formula; symmetry; system; method; remark; work function φ [eV]; experiment
platinum(IV) sulfide; -; Al substituting for Pt (Al_{Pt}) in a sheet, 25% Al doping; HSE; -; 6.9; -
MnP-type nickel monosilicide(001) surface; -; 13.8 Å slab; GGA-PBEsol; -; 4.5; NiSi (Pnma): work function 4.82 eV
trigonal WMo₂CrN₄(112̄0) surface; P3̄m1, trigonal; 5.6 Å slab; GGA-PBE; doubtful; 4.2; -
delta-titanium dihydride(110) surface; -; 9.3 Å slab; r²SCAN; -; 3.1; -
covellite cupric sulfide(0001) surface; P6₃/mmc, hexagonal; 22.0 Å slab; BLYP; -; 3.5; -
PdNiSi₂; -; (010) thin film, ≈11-Å-thick layer, indices in the ordered crystal's lattice basis; GGA-PBE; -; 4.7; -
orthorhombic ordered Zr₀.₅Ti₀.₅Si(100) surface; Pmn2₁, orthorhombic; 9.2 Å slab; LDA; -; 3.7; -
alpha-strontium disilicide(001) surface; -; 6.5 Å slab; GGA-PBEsol; -; 3.4; -
tetragonal CsMn₂P₂(101) surface; I4/mmm, tetragonal; 3.7 Å slab; GGA-PBE; -; 3.8; -
alpha-elemental bismuth(0001) surface; -; 15.3 Å slab; GGA-PBE; -; 3.9; Bi (R-3m): work function 4.4 eV (average over several experimental determinations)
orthorhombic NiSBr; Pmmn, orthorhombic; nanosheet, 2-layer; LDA; -; 5.7; -
PtS; P42/mmc; (101) surface, 6.0 Å film; GGA-PBEsol; -; 5.5; -
CoNi; R-3m; (10-10) surface, 4.2 Å film; optB88-vdW; -; 4.5; -
tetragonal Cu₂Al₃(101) surface; I4/mmm, tetragonal; 8.2 Å slab; LDA; -; 4.5; -
orthorhombic distrontium copper trioxide(001) surface; Immm, orthorhombic; 19.1 Å slab; r²SCAN; -; 2.2; -
TiNbGe2; Cmmm; (010) surface, 4.7 Å film; r²SCAN; -; 3.8; -
Re2SiGe; P21; (100) surface, 4.9 Å film; GGA-PBEsol; -; 4.8; -
tetragonal PtCuAl₄(101) surface; P4/mmm, tetragonal; 10.1 Å slab; GGA-PBE; -; 4.0; -
NiGe; -; (001) film, about 9 Å thick; r²SCAN; -; 4.6; -
rock-salt cadmium(II) telluride(110) surface; Fm3̄m, cubic; 6.4 Å slab; GGA-PBE; -; 4.8; CdTe (F-43m): work function 5.5 eV (approximate, p-type)
β-elemental tin(110) surface; -; 6.3 Å slab; LDA; -; 4.3; Sn (A5, I41/amd): work function 4.31 eV (photoelectric)
trigonal TiSi₃C₄(112̄0) surface; P3m1, trigonal; 4.7 Å slab; GGA-PBE; -; 4.6; -
NaTl-type LiZn(111) surface; -; 14.2 Å slab; LDA; -; 3.1; -
MoCrC2; P-3m1; (10-10) surface, 7.3 Å film; r²SCAN; doubtful; 4.6; -